Hg(C6H5N3)(H2O)5²⁺ (aq), distorted octahedral, singlet, ligand bound by 1 ring N, protonated at ring N; ligand, in any protonation state: benzotriazole
functional: ωB97M-V/SMD//B3LYP-D4 with no outer waters
IAO net charge q(Hg): 1.49 e
intrinsic atomic orbital charge on the benzotriazole ligand: 0.20 e
IAO group charge averaged over the water ligands: 0.06 e
IAO charge on the most positive H: 0.439 e